rev-vdW-DF2 predicts that the reaction Hf(N(CH3)2)(NH2)(Cp)* + H* → Hf(NH2)(Cp)* + HN(CH3)2* on Hf/N-terminated HfN(100) (remark: the saddle is only one stage's, and another may be higher; DFT didn't follow the whole path) has a breaking Hf-N bond distance at the TS of 2.31 Å, a N–H distance in the transition state, forming bond of 1.33 Å, a magnitude of the TS imaginary frequency with the slab atoms held fixed of 1190 cm⁻¹, a net charge on the adsorbate at the saddle point (Bader partitioning) of -0.60 e and a change in forward activation energy on including zero-point energy of -0.09 eV.